We ran r2SCAN on tetragonal AuAlZn (P4/mmm) ((2,2) superlattice) and found that its formation energy is -0.32 eV/atom.